Simulation summary

Calculations on Hg5 Te8 Tl2 (space group I-4m2) with r2SCAN+rVV10 yield a bulk modulus of 33 GPa.